DFT results

Crystal & Space group & Case & Functional & Remark & Result \\
\hline
MgO & Fm-3m & - & DD-r²SCANH & - & DD-r2SCANH minimum direct gap minus fundamental gap 0.00 eV \\
NaTaKr2F6 & Fm-3m & - & r²SCAN+rVV10 & - & magnetic moment 0.00 μB/atom \\
orthorhombic Ca2HfNF5 & Imm2 & - & HSE & - & theoretical smallest direct band-gap energy Eg,dir 4.46 eV \\
monoclinic BiI2Cl & C2/m & - & r²SCAN+rVV10 & - & theoretical density 5.25 g cm⁻³; E_compound − E_competing phases 33 meV per atom; cohesive energy per atom 2.41 eV atom⁻¹ \\
TlScO2 & Pmmn & - & r²SCAN & - & ΔHf -2.58 eV atom⁻¹ \\
rhombohedral Fe3GaC & R-3m & - & r²SCAN & - & ΔHf 0.03 eV atom⁻¹ \\
orthorhombic CaGeN2 & Pna2_1 & - & a learned potential, quasi-harmonic to first order, on a structure that the potential relaxed and DFT didn't & - & αc (300 K, MLIP) 12.7 ppm/°C \\
SrCaTi2O6 & Pmc21 & gap: HSE06, wavelength: 589, thickness: 500 & r²SCAN+rVV10 with independent particles and HSE06's gap, where absorption reaches 1 per μm & by direct transitions alone, 0.22 eV above the indirect gap & threshold energy hν for an absorption coefficient of 1 per micron 4.09 eV \\